Calculated properties

| compound | system | theory | remark | Ru 3d5/2 BE (vs. E_F, one-point calibration to experiment) [eV] | Ru 3d5/2 binding energy shift relative to the substrate peak [eV] |
|---|---|---|---|---|---|
| Ru(0001)-(2×2) with 0.25 ML of O in hcp sites | surface Ru atom (bonded to H and 9 Ru; 1.2 Å below the adsorbate-free surface's top heavy atom; one of 2 alike) beside reacted SiH3 (split into SiH2 (on O and Ru) and H (on Ru)), coverage 0.99 per nm² | RPBE ΔSCF on r²SCAN+rVV10 geometries | its lab check passed, but had no case like this; other products may be lower | 279.60 | -0.40 |